Computed values

Formula, Space group, System, Theory, Remark, Formation energy from the elements [eV per atom], observed
Sb3AsSe8, #8, -, rev-vdW-DF2, -, -0.18, -
zirconium nickel germanide ZrNiGe, #129, -, rev-vdW-DF2, doubtful: it includes the strain energy of another functional's geometry, -0.78, -
RbCdBiBrCl5, #1, -, DFT-PBEsol, -, -1.30, -
copper molybdate, #63, -, DFT-PBEsol, -, -1.44, CuMoO4 (P-1): formation enthalpy -225 kcal/mol (298 K)
intermetallic CuPd5AuSn, #38, -, BLYP, doubtful: it includes the strain energy of another functional's geometry, -0.15, -
tellurium trioxide, #167, -, DFT (LDA), doubtful: it includes the strain energy of another functional's geometry, -1.22, "formation enthalpy -348 kJ/mol, or -0.902 eV/atom (298 K)"
calcium yttrium sulfide CaYS2, #123, -, DFT-PBEsol, -, -2.16, -
ordered Sn0.5Ge0.5Pb3Se4, #8, -, DFT (LDA), doubtful: it includes the strain energy of another functional's geometry, -0.28, -
Mg4Zn2S4TeSe, Cm, -, DFT-PBEsol, -, -1.08, -
hafnium aluminum phosphide Hf4AlP, #97, -, MS1, doubtful: it includes the strain energy of another functional's geometry, -0.68, -
intermetallic Sc4RuZn, #123, -, hybrid DFT (HSE06), doubtful: it includes the strain energy of another functional's geometry, -0.44, -
intermetallic MnFe5Sn2, #38, -, DFT (r2SCAN), doubtful: it includes the strain energy of another functional's geometry, 0.09, -
magnesium actinium oxide MgAc2O4, #139, -, DFT-PBEsol, -, -3.19, -
Sc2FeSiGe, #12, -, SevenNet-0 (machine-learned potential), -, -0.82, -
cadmium tin iodide CdSn2I6, #12, "atomically thin sheet, 1 ML", r2SCAN+D3(BJ)-ATM, -, -0.77, -
intermetallic MnCo4, #87, -, DFT-PBEsol, doubtful, 0.04, -